Calculated properties

r²SCAN predicts that TaB (tantalum monoboride) (space group Cmcm) (remark: not checked against measurements) has a ħ²ω_p² (Drude, E ∥ a) of 19.7 eV², a ħ²ω_p² (Drude, E ∥ b) of 29.7 eV² and a square of the intraband plasma energy along the c axis of 30.1 eV².
GGA-PBEsol predicts that L21 Cu2ZrAl (remark: not checked against measurements) has a squared Drude plasma energy of 28.7 eV².
RPBE gives Ru2Si (space group Pnma) (remark: not checked against measurements) a ħ²ω_p² (Drude, E ∥ a) of 7.92 eV², a ħ²ω_p² (Drude, E ∥ b) of 17.3 eV² and a square of the intraband plasma energy along the c axis of 9.93 eV².
RPBE gives L12 ScRh3 (remark: not checked against measurements) a squared Drude plasma energy of 31.4 eV².
RPBE gives filled Re3B-type V3PN (remark: not checked against measurements) a ħ²ω_p² (Drude, E ∥ a) of 14.2 eV², a ħ²ω_p² (Drude, E ∥ b) of 7.78 eV² and a square of the intraband plasma energy along the c axis of 16.9 eV².
RPBE predicts that CuAuSn (space group I4/mmm) (remark: not checked against measurements) has a ħ²ω_p² (Drude, E ∥ a) of 54.8 eV² and a square of the intraband plasma energy along the c axis of 36.2 eV².
r²SCAN predicts that Ta (space group Im-3m) (remark: not checked against measurements) has a squared Drude plasma energy of 78.6 eV².
RPBE gives B2 rhodium aluminide (space group Pm-3m) (remark: not checked against measurements) a squared Drude plasma energy of 23.2 eV².
GGA-PBEsol predicts that Li2PtGa (space group F-43m) (remark: not checked against measurements) has a squared Drude plasma energy of 55.2 eV².
r²SCAN predicts that D023 Al3Zr (space group I4/mmm) (D023 structure) (remark: not checked against measurements) has a ħ²ω_p² (Drude, E ∥ a) of 23.5 eV² and a square of the intraband plasma energy along the c axis of 12.6 eV².
r²SCAN predicts that C15 Al2Ca (remark: not checked against measurements) has a squared Drude plasma energy of 36.2 eV².
RPBE gives CaAg (space group Cmcm) (remark: not checked against measurements) a ħ²ω_p² (Drude, E ∥ a) of 17.0 eV², a ħ²ω_p² (Drude, E ∥ b) of 20.2 eV² and a square of the intraband plasma energy along the c axis of 32.0 eV².